First-principles data

formula & space group & functional & net magnetic moment μ [μB per atom] \\
\hline
NdSb2O4Cl & P4/mmm & HSE06 & 0.38 \\